Task: estimate the GGA-PBEsol result for α-AlF3 (external pressure of 2.5 GPa).
Answer: lowest zone-centre optic mode frequency (negative when imaginary) 151.5 cm⁻¹, direction-averaged lattice contribution to the thermal conductivity at 300 K 19.96 W/(m K), κ_lat ⊥ c at 300 K 16.89 W/(m K), lattice thermal conductivity κ_L along c at 300 K 26.10 W/(m K) and direction-averaged lattice contribution to the thermal conductivity at 300 K with every element isotopically pure 19.96 W/(m K)
In experiments on AlF3 (phase not stated), the thermal conductivity is 0.31 W/(m K) (cross-plane, 0.194-0.544 um film on sapphire).